{"formula": "a free-standing (001) film of 4 cation layers cut from tetragonal (P42/nmc) HfO2", "case": "indexed on a 3.6 × 3.6 × 5.2 Å cell, with 2 H2O taken up on each face per 25 Å² cell", "xc": "r²SCAN+rVV10", "remark": "not checked against measurements; the film left that phase as it relaxed, and what it became depends on the search", "mean bond length of H2O bound to 1 cation (at the surface) [Å]": 2.30, "mean Bader charge of H2O bound to 1 cation (at the surface) [e]": 0.02}